Within harmonic transition-state theory on r²SCAN+rVV10//rev-vdW-DF2, the reaction Ti(N(CH3)2)2Cl2* + Si* → Ti(N(CH3)2)2Cl* + SiCl* on Si/Ti-terminated Ti5Si3(0001) (remark: the same calculation in rev-vdW-DF2 missed its lab check on barriers; run without spin, with rev-vdW-DF2's change with spin added; the program warned about an electronic state; the barrier may be far too high, as the path may not begin at the reactant's lowest pose; only an estimate, as no saddle converged) is found to have a log₁₀(k1/s⁻¹), forward step, per site with θ = 1 for each adsorbed reactant, T = 200 °C of 1.3, a log₁₀(k1/s⁻¹), forward step, per site with θ = 1 for each adsorbed reactant, T = 300 °C of 3.4, a log₁₀(k1/s⁻¹), forward step, per site with θ = 1 for each adsorbed reactant, T = 400 °C of 4.8 and a log10 of the reverse rate coefficient in s⁻¹ per surface site at 300 °C, for unit coverages of the reacting species of 4.2.
the reaction Ni(acac)2* + H* → Ni(acac)* + Hacac* on Al-terminated Ni2Al3(10-11) (Hacac: acetylacetone (enol), acac: acetylacetonate) was studied in harmonic transition-state theory on RPBE//rev-vdW-DF2 (remark: a much lower path may exist; only an estimate, as no saddle converged), where its log₁₀(k1/s⁻¹), forward step, per site with θ = 1 for each adsorbed reactant, T = 200 °C equals -19.2, its log₁₀(k1/s⁻¹), forward step, per site with θ = 1 for each adsorbed reactant, T = 300 °C equals -13.5, its log₁₀(k1/s⁻¹), forward step, per site with θ = 1 for each adsorbed reactant, T = 400 °C equals -9.5 and its log10 of the reverse rate coefficient in s⁻¹ per surface site at 300 °C, for unit coverages of the reacting species equals -17.1.
the reaction MoCp(CO)2(NO)* → Mo(CO)2(NO)* + (Cp)* on Mo(110) precovered with 4.6 NH per nm² (1.75 nm² cell) was studied in harmonic transition-state theory on r²SCAN+rVV10//rev-vdW-DF2 (remark: the same calculation in rev-vdW-DF2 missed its lab check on clean surfaces' barriers; an adsorbed state may be short-lived; the barrier may be far too high, as the path may not begin at the reactant's lowest pose; DFT didn't follow the whole path; may be too fast, as any rise to the separated fragments isn't counted), where its log10(k1/s⁻¹), forward step, T = 200 °C equals -15.6, its log10(k1/s⁻¹), forward step, T = 300 °C equals -10.5 and its log10(k1/s⁻¹), forward step, T = 400 °C equals -6.9.
Within harmonic transition-state theory on rev-vdW-DF2, the reaction WOF* → WF* + O* on Si-terminated tetragonal WSi2(112) precovered with 9.6 F per nm² (1.24 nm² cell) (remark: this method missed its lab check on clean surfaces' barriers; the surface itself rearranges; the layer rearranges into a higher form than its reference, and a lower one may exist; the barrier may be too high, as the path starts above the reactants' lowest state; may include a further rebuilding of the surface) is found to have a log10(k1/s⁻¹), forward step, T = 200 °C of -4.6, a log10(k1/s⁻¹), forward step, T = 300 °C of -1.5 and a log10(k1/s⁻¹), forward step, T = 400 °C of 0.7.
Within harmonic transition-state theory on r²SCAN+rVV10//rev-vdW-DF2, the reaction Rh(C2H4)2(acac)* → Rh(CH3C(O)CHC(CH2)O)(C2H4)2* + H* on Rh(111) precovered with 10.2 O per nm² (1.57 nm² cell, acac: acetylacetonate) (remark: the same calculation in rev-vdW-DF2 missed its lab check on clean surfaces' barriers; the energy of spin polarization is rev-vdW-DF2's; includes a transfer of charge that depends on the cell, and is probably overstated; the slab's lower magnetic state isn't used; may be too fast, as any rise to the separated fragments isn't counted) is found to have a log10(k1/s⁻¹), forward step, T = 200 °C of 2.8, a log10(k1/s⁻¹), forward step, T = 300 °C of 4.5 and a log10(k1/s⁻¹), forward step, T = 400 °C of 5.7.
Within harmonic transition-state theory on RPBE//rev-vdW-DF2, the reaction Hf(N(CH3)2)4(NH3)* → Hf(N(CH3)2)3(NH3)* + N(CH3)2* on Hf/N-terminated HfN(100) is found to have a log10(k1/s⁻¹), forward step, T = 200 °C of 6.0, a log10(k1/s⁻¹), forward step, T = 300 °C of 7.3, a log10(k1/s⁻¹), forward step, T = 400 °C of 8.2 and a log10 of the reverse rate coefficient in s⁻¹ per surface site at 300 °C, for unit coverages of the reacting species of -2.3.
C2H5 loss from Zn(C2H5)2* to give Zn(C2H5)* and C2H5* on Ru(0001) with a pre-existing adlayer of 4.9 C2H5 per nm² (slab cell with a surface area of 1.02 nm²) was studied in harmonic transition-state theory on r²SCAN+rVV10//rev-vdW-DF2 (remark: the same calculation in rev-vdW-DF2 missed its lab check on clean surfaces' barriers; an adsorbed state may be short-lived; the layer has a lower arrangement that the search missed; the search may have missed a lower arrangement of the layer; no saddle, as the path falls straight to the products; may be too fast, as any rise to the separated fragments isn't counted), where its log10(k1/s⁻¹), forward step, T = 200 °C equals 11.3, its log10(k1/s⁻¹), forward step, T = 300 °C equals 11.5 and its log10(k1/s⁻¹), forward step, T = 400 °C equals 11.6.
dissociation of adsorbed SiH3N(CH3)2 into adsorbed N(CH3)2 and SiH3 on Co/Si-terminated CoSi(100) with 0.6 1,4-diisopropyl-1,4-diazabutadiene (iPr-dad) per nm² already adsorbed (1.56 nm² cell, iPr-dad: 1,4-diisopropyl-1,4-diazabutadiene) was studied in harmonic transition-state theory on r²SCAN+rVV10//rev-vdW-DF2 (remark: the same calculation in rev-vdW-DF2 missed its lab check on clean surfaces' barriers; it may split as it lands; the energy of spin polarization is rev-vdW-DF2's; only an estimate, as no saddle converged; the slab's lower magnetic state isn't used; may be too fast, as any rise to the separated fragments isn't counted), where its log10(k1/s⁻¹), forward step, T = 200 °C equals -0.6, its log10(k1/s⁻¹), forward step, T = 300 °C equals 1.8 and its log10(k1/s⁻¹), forward step, T = 400 °C equals 3.6.